First-principles data

Within HSE, interstitial Si atom in the vicinity of the SiO<sub>2</sub>/Si<sub>3</sub>N<sub>4</sub> interface (2.3 Å into the amorphous Si3N4 from interface 1, bonded to 2 N at charge +2, bonded to 1 N + 3 Si at charge -2, Fermi level at the VBM of amorphous Si3N4, against Si) (remark: one site in one model; its rebonding leaves an atom further out short of a bond; not converged with the cell's size; not checked against measurements) is found to have a ΔH<sub>f</sub> (q = +2) of -0.81 eV.